Compound, System, Theory, Remark, Result
"hydroxylated m-HfO2(-111) (2.3 terminal OH/nm², 2.3 bridging OH/nm²)", "bis(ethylcyclopentadienyl)ruthenium adsorbed on a full inhibitor layer of aniline (bound by aniline + OH* → C6H6N* + H2O; 4.6 per nm²), A = 1.31 nm², P = 10 Pa", transition-state theory on optB88-vdW//r2SCAN+rVV10, not checked against measurements; with estimated vibrations, "log10 θeq of the intact molecule at 250 °C, neglecting reactions -7.6"
"Mo (110), bare", "reaction [C5H13O2Si]* + Mo(CO)6 → [C5H13O2Si]Mo(CO)5* + CO at a full inhibitor layer of trimethoxy(propyl)silane (bound by Si(nPr)(OMe)3 → SiC5H13O2* + CH2O* + ½ H2; 2.0 per nm²), A = 1.54 nm², P = 10 Pa", transition-state theory on optB88-vdW//r2SCAN+rVV10, "not checked against measurements; from a constrained structure, not a true saddle; the top may be a constrained point on the way into the layer; with estimated vibrations", "base-10 logarithm of the per-site net rate in s⁻¹ at 150 °C, assuming no competing reactions -6.0; base-10 logarithm of the per-site net rate in s⁻¹ at 250 °C, assuming no competing reactions -5.9; base-10 logarithm of the per-site net rate in s⁻¹ at 350 °C, assuming no competing reactions -5.2"
"Cu (111), bare", "reaction Ru(chd)(CO)3 → Ru(chd)(CO)2* + CO* (Ru(chd)(CO)3 = tricarbonyl(1,3-cyclohexadiene)ruthenium) at a full inhibitor layer of pyridine (bound by pyridine → C5H4N* + ½ H2; 4.7 per nm²), less one molecule per cell,, A = 1.48 nm² per cell", r2SCAN+rVV10, "not checked against measurements; the inhibitors move aside, over an unknown barrier", "reaction energy to the adsorbed products, relative to the separated reactants 0.60 eV"
"amorphous Al2O3 with 7.2 OH per nm², carrying the product of Ru(chd)(CO)3 → Ru(chd)(CO)2* + CO", "reaction Ru(chd)(CO)2* + H2 → RuH(CO)2(chd·H)* (and then RuC8H10O2 leaves to the gas), 1.11 nm² cell, gas at 10 Pa", transition-state theory on optB88-vdW//r2SCAN+rVV10, not checked against measurements; an upper limit; one patch of a glass that a learned potential made; the path runs on past a lower product; the saddle covers only part of the step; the saddle may be that of another motion; the slab has a lower form; with estimated vibrations, "base-10 logarithm of the per-site net rate in s⁻¹ at 150 °C, assuming no competing reactions -12.1; base-10 logarithm of the per-site net rate in s⁻¹ at 250 °C, assuming no competing reactions -8.2; base-10 logarithm of the per-site net rate in s⁻¹ at 350 °C, assuming no competing reactions -5.7; base-10 logarithm of the per-site net rate in s⁻¹ at 450 °C, assuming no competing reactions -3.9"
"methylated a-SiO2 representing SiOCH, with surface densities of 2.8 nm⁻² for Si-CH3 and 1.4 nm⁻² for OH", "reaction Co(CO)3(NO) → Co(CO)2(NO)* + CO at a full inhibitor layer of (dimethylamino)trimethylsilane (bound by SiMe3(NMe2) + H* → SiC3H9* + C2H7N; 0.7 per nm²), A = 1.45 nm² per cell", r2SCAN+rVV10, not checked against measurements; one patch of a glass that a learned potential made; the slab may have a lower form, "reaction energy to the adsorbed products, relative to the separated reactants 0.93 eV; reaction energy from the separated reactants to the separated products 1.10 eV"
clean TiN(100), "bis(ethylcyclopentadienyl)ruthenium adsorbed on a full inhibitor layer of 1,3-diisopropylimidazol-2-ylidene (bound by IiPr → C9H15N2* + ½ H2; 1.7 per nm²), A = 1.78 nm², P = 10 Pa", transition-state theory on rev-vdW-DF2//r2SCAN+rVV10, not checked against measurements; with estimated vibrations, "log10 θeq of the intact molecule at 250 °C, neglecting reactions -7.3"
amorphous MoO3 with 4.1 OH per nm² (a model of molybdenum's native oxide), "reaction Mo(PhEt)2 → C16H19Mo* + H* (by C-H scission; Mo(PhEt)2 = bis(ethylbenzene)molybdenum), 1.46 nm² cell", r2SCAN+rVV10, not checked against measurements; one patch of a glass that a learned potential made, "reaction energy to the adsorbed products, relative to the separated reactants -1.03 eV"
"amorphous TiO2 with 4.1 OH per nm², carrying the product of Ru(acac)2(CO)2 → Ru(acac)2(CO)* + CO", "reaction Ru(acac)2(CO)* + H2 → RuH(acac)(CO)* + Hacac, A = 1.46 nm², P = 10 Pa", transition-state theory on r2SCAN+rVV10, not checked against measurements; one patch of a glass that a learned potential made, "kB T² d ln k/dT for the reaction from the adsorbed state at 250 °C 0.85 eV; log10(A / s⁻¹) for the reaction from the adsorbed state at 250 °C 9.9; common logarithm of the forward reaction rate coefficient (per second, from the adsorbed state) at 250 °C 1.8; decadic logarithm of the reaction probability per incident molecule at 250 °C -12.5"
"Ru (0001), bare", "bis(ethylcyclopentadienyl)ruthenium adsorbed on a full inhibitor layer of (diethylamino)trimethylsilane (bound by SiMe3(NEt2) → SiC7H18N* + ½ H2; 1.9 per nm²), less one molecule per cell,, A = 1.57 nm² per cell", optB88-vdW//r2SCAN+rVV10, "not checked against measurements; the inhibitors move aside, over an unknown barrier", ΔE_ads for the molecularly adsorbed state (negative = stable) -2.33 eV
OH-functionalized 4H-SiC(0001) with one group on each top-layer Si atom, "methoxo(methyl)bis(methylcyclopentadienyl)hafnium adsorbed, A = 0.98 nm² per cell", transition-state theory on ωB97M-V//r2SCAN+rVV10, not checked against measurements; on the hexagonally stacked one of this polytype's two terraces, "Ea(molecular desorption, 250 °C) in the Arrhenius rate law 0.82 eV; lg(k_des/s⁻¹), molecular desorption, T = 150 °C 8.8; lg(k_des/s⁻¹), molecular desorption, T = 250 °C 10.7; lg(k_des/s⁻¹), molecular desorption, T = 350 °C 12.0; lg(k_des/s⁻¹), molecular desorption, T = 450 °C 12.9"
β-Si3N4(0001) with 6.0 OH and 6.0 NH per nm², "reaction N-H* + Mo(PhEt)2 → N-Mo(PhEt)(PhEt·H)* (Mo(PhEt)2 = bis(ethylbenzene)molybdenum), 1.50 nm² cell, gas at 10 Pa", transition-state theory on HSE06-D3(BJ)//r2SCAN+rVV10, r2SCAN+rVV10 missed its lab check on sticking probabilities; a lower path may exist; a structure isn't fully relaxed; its electronic state is in doubt; the slab has a lower form; with estimated vibrations, "common logarithm of the forward reaction rate coefficient (per second, from the adsorbed state) at 250 °C -34.8"
"model Ru native oxide: disordered RuO2 overlayer on Ru(0001), 3.8 OH per nm²", "reaction HfCp2Cl2 → Hf(C5H5)Cl2* + C5H5* (with further changes of bonds; HfCp2Cl2 = dichlorobis(cyclopentadienyl)hafnium), A = 1.57 nm² per cell", r2SCAN+rVV10, not checked against measurements; one patch of a glass that a learned potential made; other bonds change too, "reaction energy to the adsorbed products, relative to the separated reactants -1.91 eV"
(110)-oriented W with a (2×1) superstructure of O in threefold hollows (one O per two surface W atoms), "tetrakis(dimethylamido)hafnium adsorbed on a full inhibitor layer of butanethiol (bound by BuSH → C4H9S* + ½ H2; 5.3 per nm²), less one molecule per cell,, A = 1.70 nm² per cell", r2SCAN+rVV10, the reference layer relaxed to a lower form, shortest intermolecular H···H contact (molecule to inhibitor) 2.18 Å; vertical distance of the precursor's Hf above the undisturbed layer's highest heavy atom 2.3 Å; adsorbate net charge from Bader analysis 0.01 e
"amorphous WO3 slab with a surface OH density of 4.1 per nm², modeling the native oxide on tungsten", "reaction MoCl5 → MoCl4* + Cl* at a full inhibitor layer of ethanol (bound by EtOH + OH* → C2H5O* + H2O; 3.4 per nm²), less one molecule per cell,, A = 1.46 nm², P = 10 Pa", transition-state theory on r2SCAN+rVV10, "not checked against measurements; a lower path may exist; one patch of a glass that a learned potential made; the product can fall back, so it assumes a further step that takes 1 s; the top may be a constrained point on the way into the layer; with estimated vibrations", "base-10 logarithm of the per-site net rate in s⁻¹ at 250 °C, assuming no competing reactions -3.5; base-10 logarithm of the per-site net rate in s⁻¹ at 400 °C, assuming no competing reactions -5.7; base-10 logarithm of the per-site net rate in s⁻¹ at 550 °C, assuming no competing reactions -7.1"
"Co (0001), bare", "reaction Ru(chd)(CO)3 → Ru(CO)3* + chd* (Ru(chd)(CO)3 = tricarbonyl(1,3-cyclohexadiene)ruthenium), A = 0.84 nm², P = 10 Pa", transition-state theory on r2SCAN+rVV10, "this method missed its lab check on sticking probabilities; from a constrained structure, not a true saddle; with estimated vibrations", "log10(A / s⁻¹) for the reaction from the adsorbed state at 250 °C 13.2; common logarithm of the forward reaction rate coefficient (per second, from the adsorbed state) at 250 °C 4.1"
"H/Si0.5Ge0.5(100)-(2×1) (two H per dimer, one on each atom)", "reaction PH2(tBu) → PH2* + tBu* (opening one of the surface's Si-Ge bonds; PH2(tBu) = (tert-butyl)phosphine), A = 1.22 nm² per cell", rev-vdW-DF2//r2SCAN+rVV10, not checked against measurements; one random arrangement of the alloy, "E(adsorbed products) − E(separated reactants), with the surface annealed -0.16 eV"
OH-terminated wurtzite ZnO(0001) with a bridging hydroxyl density of 5.6 nm⁻², "reaction [C6H5N]H* + MoCl5 → [C6H5N]MoCl4* + HCl at a full inhibitor layer of aniline (bound by aniline + OH* → C6H6N* + H2O; 4.9 per nm²), A = 1.44 nm², P = 10 Pa", transition-state theory on optB88-vdW//r2SCAN+rVV10, "not checked against measurements; from a constrained structure, not a true saddle; the adsorbed precursor is ionized, so this holds only at about one per cell; the final products' energy is unknown; the polar slab has an unscreened field; with estimated vibrations", "base-10 logarithm of the per-site net rate in s⁻¹ at 250 °C, assuming no competing reactions -35.2; base-10 logarithm of the per-site net rate in s⁻¹ at 400 °C, assuming no competing reactions -27.5; base-10 logarithm of the per-site net rate in s⁻¹ at 550 °C, assuming no competing reactions -22.6"